Mg4SiS6 (space group Cc) by r²SCAN -> magnetic moment per atom 0.00 Bohr magnetons per atom
TaNbO3F3 (space group Cc) by r²SCAN -> magnetic moment per atom 0.00 Bohr magnetons per atom
SbSe2 (space group P-3m1) by r²SCAN+rVV10 -> magnetic moment per atom 0.00 Bohr magnetons per atom
monoclinic distrontium silicate by r²SCAN -> magnetic moment per atom 0.00 Bohr magnetons per atom
ScCoB2 (space group Cmcm) by r²SCAN -> magnetic moment per atom 0.00 Bohr magnetons per atom
bismuth sesquioxide (Bi2O3) (space group R-3c) by r²SCANh -> magnetic moment per atom 0.00 Bohr magnetons per atom
AgScO2 (space group P63/mmc) by r²SCAN -> magnetic moment per atom 0.00 Bohr magnetons per atom
Sn4As3 (space group R-3m) by r²SCAN -> magnetic moment per atom 0.00 Bohr magnetons per atom
scheelite-type sodium bismuth double tungstate (space group I-4) by r²SCAN+rVV10 -> magnetic moment per atom 0.00 Bohr magnetons per atom
NaCuAl2Te4 (space group Pc) by r²SCAN+rVV10 -> magnetic moment per atom 0.00 Bohr magnetons per atom
Li2NiSnO4 (space group P4122) by r²SCAN+U -> magnetic moment per atom 0.00 Bohr magnetons per atom
Cs2CrH5 (space group P4/mmm) by r²SCAN -> magnetic moment per atom 0.00 Bohr magnetons per atom